DFT results

pristine Cu(111), ordered monolayer of the carboxylic acid C19H38O2 (R-COOH → RCOO* + ½ H2, R = octadecyl), 1-molecule cell, 3.64 molecules/nm² by r2SCAN+rVV10 on rev-vdW-DF2 geometries (remark: this kind of calculation missed its lab check; such changes were mostly too negative) → Φ_coated − Φ_uncoated -0.96 eV
pristine Ta(110), ordered monolayer of the carboxylic acid C5H10O2 (R-COOH → RCOO* + ½ H2, R = butyl), 2-molecule cell, 3.72 molecules/nm² by r2SCAN+rVV10 on rev-vdW-DF2 geometries (remark: this kind of calculation missed its lab check; such changes were mostly too negative; a carboxylate has bent over, and binds through its carbon too) → Φ_coated − Φ_uncoated -1.88 eV